Formula; Space group; Case; Method; Remark; DOS within ~0.4 eV of EF [states/eV per atom]
TaWSe2Te2; P3m1; Ta_i⁰ center, 24-atom supercell; rev-vdW-DF2; doubtful: the cells may differ in a second way, such as a distortion that only some of them made, so their differences needn't come from the stated change; 0.467
SrIrP; P213; V_P⁰ center, 24-atom supercell; DFT-PBEsol; -; 0.426
Si7C2Ge5; R3m; -; revTPSS; doubtful; 0.101
Li2AuCd; Fm-3m; neutral Cd-on-Au antisite, 32-atom cell; DFT-PBEsol; -; 0.287